{"compound": "amorphous gallium-zinc oxide (1:2 Ga:Zn)", "system": "Zn atom (bonded to 3 O and 1 H; to 4 O without the defect; 1.90 Å from the defect) at an O vacancy holding one H (charge +1; as H on metal; the missing O was bonded to 1 Ga and 2 Zn; nearest metals Ga at 1.7 Å, Zn at 2.0 Å, Zn at 2.1 Å, Ga at 3.0 Å and Zn at 3.4 Å)", "method": "HSE06 on r²SCAN geometries", "remark": "such values missed their lab check; a learned potential made the glass", "nuclear quadrupole coupling constant C_Q of ⁶⁷Zn [MHz]": -39.5}
{"compound": "amorphous In-Ga oxide (In:Ga = 1:5)", "system": "Ga atom (bonded to 4 O; 3.42 Å from the defect) at interstitial H (charge -1; as a hydroxyl; nearest metals Ga at 2.4 Å, In at 2.6 Å, Ga at 2.6 Å, Ga at 2.9 Å and In at 3.2 Å)", "method": "LAK on r²SCAN geometries", "remark": "such values missed their lab check; a learned potential made the glass; metals trap two of the electrons, and in HSE06 such forms are almost never as stable as charge +1; includes a lasting rearrangement of the glass", "nuclear quadrupole coupling constant C_Q of ⁷¹Ga [MHz]": -9.8}
{"compound": "transition state of the gas-phase protolysis MoHCp(CO)3 + CH3OH → MoH(CH3O)(CO)3 + CpH", "system": "via the spin-singlet route", "method": "ωB97X-V", "H···C separation in the nascent bond [Å]": 1.30, "Mayer bond order (MBO) of the H–C bond being formed": 0.58}
{"compound": "bare Si(111), with adatoms and rest atoms (2×2)", "system": "surface Si atom (bonded to 4 Si, and to S of the adsorbate; level with the adsorbate-free surface's top heavy atom) beside intact adsorbed EtSH, θ = 0.65 nm⁻²", "method": "r²SCAN on r²SCAN+rVV10 geometries", "remark": "the real surface's full reconstruction is left out; at best metastable, as a reacted form is lower", "initial-state Bader charge of Si (no core hole) [e]": 0.14, "QTAIM charge of Si in the presence of the core hole, including the hole's charge [e]": -0.64}
{"compound": "aqueous oxidation of the Si-H bond of SiH2(CH3)-H (a cluster model of hydrogen-rich SiC or SiCO) by H2O2", "system": "3 additional explicit water molecules, 1 M etchant, stepwise oxidation, alternative to the lowest pathway found", "method": "ωB97M-V/C-PCM//B3LYP-D4", "remark": "this method missed its lab check", "Gibbs free energy of activation ΔG‡ at 25 °C for the greatest climb from the reactants or any previously reached minimum [kJ mol⁻¹]": 149.3}
{"compound": "Os_1 on clean AlN(10-10)", "method": "r²SCAN+rVV10", "remark": "functionals disagree on its spin", "shortest distance to an N atom at the most stable adsorption site [Å]": 2.08, "adsorption height at the most stable site, measured from the clean surface's topmost atom [Å]": 1.40, "q_Bader at the most stable adsorption site [e]": -0.44, "adatom local spin magnetic moment, magnitude, by Hirshfeld analysis at the energetically most favorable site [Bohr magnetons]": 0.00}
{"compound": "elementary step SiBr3N(CH3)2* → SiBr2N(CH3)2* + Br* on the Si-terminated (210) surface of HfSi (cell with b < c < a)", "method": "rev-vdW-DF2", "remark": "this method missed its lab check; the saddle is mainly another motion than the bond's breaking", "forward barrier E_a,fwd, referenced to the adsorbed reactant [eV]": 0.13, "saddle-point energy with respect to the gaseous reactant [eV]": -0.98}
{"compound": "initially bare Rh(111), after adsorbing 16.1 Cl per nm²", "system": "0.75 nm² cell", "method": "r²SCAN+rVV10", "remark": "a rebuilt layer, which a real surface needn't reach; r2SCAN+rVV10's magnetism here may be an artefact", "average Bader charge, before surface modification, on surface Rh atoms that receive 1 added Cl [e]": -0.04, "q_Rh from Bader analysis, averaged over surface Rh with 1 bonded added Cl, after modification [e]": 0.17, "⟨d(Rh–Rh)⟩ of the intact back bonds before modification for surface Rh bonded to 1 of the added Cl atoms [Å]": 2.668, "final mean length of surviving Rh–Rh back bonds at surface Rh coordinated by 1 added Cl [Å]": 2.670}
{"compound": "α-cristobalite SiO2(101) surface with 4.9 single silanols/nm²", "system": "etch step (*CH2)Si(CH3)3 + HF(g) + H2O(g) → *CH3 + H2O(g) + SiF(CH3)3(g) (HF breaking the last Si-C back bond, with H2O as the proton's relay), A_cell = 1.63 nm²", "method": "r²SCAN+rVV10", "remark": "this method missed its lab check on barriers", "E(TS) − E(adsorbed reactants) [eV]": 1.49, "ΔE_TS vs. isolated reactants [eV]": 0.03, "reverse activation barrier with respect to the adsorbed final state [eV]": 2.23, "overall energy barrier (largest increase from any state to a subsequent one, including desorption) [eV]": 1.49}
{"compound": "gaseous Rh(OMe)2", "system": "name: dimethoxorhodium", "method": "G0W0@ωB97X-D3(BJ)//ωB97X-D3(BJ)", "remark": "not checked against measurements", "binding energy of the occupied level numbered 1 from the HOMO, degenerate sets counted once [eV]": 8.6, "binding energy of the occupied level numbered 2 from the HOMO, degenerate sets counted once [eV]": 8.8, "binding energy of the occupied level numbered 3 from the HOMO, degenerate sets counted once [eV]": 9.1, "binding energy of the occupied level numbered 4 from the HOMO, degenerate sets counted once [eV]": 9.4, "binding energy of the occupied level numbered 5 from the HOMO, degenerate sets counted once [eV]": 9.8, "binding energy of the occupied level numbered 6 from the HOMO, degenerate sets counted once [eV]": 10.0}
{"compound": "CH3CH2I* → CH3CHI* + H* on Ru(0001) with 1.3 1,5-cyclooctadiene molecules per nm² preadsorbed", "system": "1.59 nm² cell, cod: 1,5-cyclooctadiene", "method": "optB88-vdW//rev-vdW-DF2", "remark": "the same calculation in rev-vdW-DF2 missed its lab check on clean surfaces' barriers; a lower path, on which other bonds change too, may exist; any barrier to entering the layer is left out; a reactant or product has no intact minimum; further bonds break past the saddle", "saddle-point energy with respect to the gaseous reactant [eV]": -0.26}
{"compound": "initially pristine α-MoO3(010) with HCl adsorbed at 3.1 nm⁻²", "system": "reaction HCl(g) → HCl(surface, split or whole), 1.29 nm² slab cell", "method": "HSE06//r²SCAN+rVV10", "remark": "not checked against measurements; a rebuilt layer, which a real surface needn't reach; the slab may be too thin", "average ΔE of reaction over the coverage range from zero to the present coverage [eV]": -0.18, "mean reaction energy between 1.5 nm⁻² and this coverage [eV]": -0.34}